Computed values

compound & system & theory & remark & mean anion displacement between the two polarization states, relative to the cations [Å] & path-averaged Z* per anion [e] \\
\hline
wurtzite-type ZnO with lithium substituted on 25% and aluminum on 25% of the cation sites & fully relaxed, one Zn24Li12Al12O48 SQS, uniform switching through the layered hexagonal (P6_3/mmc) structure & r2SCAN+rVV10 & - & 1.175 & -1.98 \\
ferroelectric orthorhombic (Pca2_1) ZrO2 with 1.56% uncompensated oxygen vacancies (per O site) & (001) orientation, -2% equibiaxial strain, Zr32O63 simulation cell, homogeneous P reversal via polar/spacer layer role exchange & r2SCAN+rVV10 & - & 0.613 & -2.08 \\
polar orthorhombic (Pca21) HfO2 with Nd on 6.25% of the cation sites and compensating vacancies on 1.56% of the O sites & 0% biaxially strained (001) film, disorder represented by a single Hf30Nd2O63 SQS, concerted polarization flip via Pbcm as the oxygens pass between cations from one side of their plane to the other & r2SCAN+rVV10 & - & 0.697 & -2.04 \\
polar orthorhombic (Pca21) HfO2 with Y on 6.25% of the cation sites and P on 6.25% of the cation sites & stress-free, one quasi-random Hf28Y2P2O64 cell, uniform polarization reversal with oxygen crossing the cation planes, through Pbcm & r2SCAN+rVV10 & - & 0.851 & -2.04 \\
polar orthorhombic (Pca21) Hf0.5Zr0.5O2 with Si on 6.25% of the cation sites and uncompensated vacancies on 1.56% of the O sites & stress-free, one quasi-random Hf15Zr15Si2O63 cell, uniform polarization reversal with oxygen crossing the cation planes, through Pbcm & r2SCAN+rVV10 & - & 0.845 & -2.10 \\
La- and H-doped o-ZrO2 (Pca2₁), La on 3.12% of cation sites and H on 1.56% of anion sites & zero external stress, single Zr31LaO63H SQS cell, concerted ferroelectric switching via tetragonal geometry & r2SCAN+rVV10 & - & 0.562 & -1.93 \\
polar orthorhombic (Pca21) Hf0.5Zr0.5O2 with Sr on 3.12% of the cation sites and compensating vacancies on 1.56% of the O sites & 0% biaxially strained (001) film, disorder represented by a single Zr16Hf15SrO63 SQS, concerted polarization flip via Pbcm as the oxygens pass between cations from one side of their plane to the other & r2SCAN+rVV10 & - & 0.689 & -2.02 \\
Sr/Ta co-substituted Pca2₁ ZrO2 (Sr on 6.25% of cation sites, Ta on 12.5% of cation sites) & zero external stress, single Zr26Ta4Sr2O64 SQS cell, concerted ferroelectric switching via tetragonal geometry & r2SCAN+rVV10 & the tetragonal structure is distorted & 0.541 & -1.97 \\
Y/Mo co-substituted Pca2₁ HfO2 (Y on 12.5% of cation sites, Mo on 6.25% of cation sites) & zero external stress, single Hf26Y4Mo2O64 SQS cell, concerted ferroelectric switching via tetragonal geometry & r2SCAN+rVV10 & - & 0.531 & -1.94 \\
polar orthorhombic (space group No. 29) ZrO2 co-substituted with La (6.25% of cation sites) and Sc (6.25% of cation sites) plus compensating O-site vacancies (3.12% of O sites) & cell relaxed to zero stress, single Zr28La2Sc2O62 SQS, all units switched together through Pbcm, oxygen penetrating the cation planes & r2SCAN+rVV10 & a more distorted form of the stress-free polar phase is lower & 0.752 & -2.01 \\
La- and H-doped o-HfO2 (Pca2₁), La on 6.25% of cation sites and H on 3.12% of anion sites & zero external stress, single Hf30La2O62H2 SQS cell, concerted ferroelectric switching via tetragonal geometry & r2SCAN+rVV10 & the tetragonal structure is distorted & 0.545 & -1.87 \\